Simulation summary

## LiFe2F6 [P42nm]
r2SCAN+U results
nearest neighbours (Fe–F): 1.93 Å
nearest neighbours (Li–F): 1.99 Å

## trigonal bismuth telluride (Bi$_{2}$Te$_{3}$) [P-3m1]
r2SCAN+rVV10 results
nearest neighbours (Bi–Te): 3.06 Å

## Ge2Sb2Se5 [P-3m1]
r2SCAN+rVV10 results
nearest neighbours (Ge–Se): 2.61 Å
nearest neighbours (Sb–Se): 2.78 Å

## triclinic BaBiO$_{5}$As [P-1]
r2SCAN meta-GGA results
nearest neighbours (As–O): 1.67 Å
nearest neighbours (Bi–O): 2.08 Å
nearest neighbours (Ba–O): 2.67 Å